First-principles data

Formula & Symmetry & Method & Net moment [μB per atom] \\
\hline
SrCa3FePtO8 & Amm2 & PBEsol & 0.28 \\